Calculated properties

Crystal	Case	Method	Remark	Oxygen-17 quadrupolar coupling C_Q [MHz]
amorphous InGaZnO4 generated with a cooling rate of 270 K/ps	O atom (bonded to 1 In, 1 Ga and 2 Zn; 2.77 Å from the defect) at an O vacancy (charge 0; the missing O was bonded to 1 In and 2 Zn; nearest metals Zn at 1.4 Å, In at 1.7 Å, Zn at 1.8 Å, In at 3.2 Å and Zn at 3.5 Å)	LAK on r²SCAN geometries	such values missed their lab check; a learned potential made the glass; the structure isn't a minimum in HSE06	2.51